Calculated properties

1. intermetallic Co₂Pt₄AuPd (P4mm): PET-OMat-S (machine-learned potential) (remark: without LO-TO splitting) highest Γ-point phonon frequency 237 cm-1
2. AsLiSSe (Cm), (100) in-plane biaxial strain of +1%, no out-of-plane cell relaxation: MN12-SX calculated electronic band gap 1.07 eV
3. intermetallic CoAg₆ (R-3m): MACE-MPA-0 (machine-learned potential) GH 29.30 GPa, Young's modulus E in the Hill approximation 79.42 GPa, C11 149.3 GPa, C12 76.36 GPa, C13 56.13 GPa, C33 149.8 GPa
4. InBi (P4/mmm), at 4 GPa: DFT-r2SCAN DOS within ~0.2 eV of EF 0.530 states/eV per atom
5. WNi7 (I4/mmm): DFT-PBEsol formation energy -0.05 eV per atom
6. Ba₂CuInO₃S (P4/nmm): DFT-HSE06 calculated lowest direct bandgap 1.706 eV, median optical transition energy 7.790 eV
7. Mg3CrO6 (R3): DFT-PBEsol (remark: doubtful) electron effective mass m* 2.42 mₑ
8. Mg4ZnCdO6 (C2): MACE-MPA-0 (machine-learned potential) formation energy -2.28 eV per atom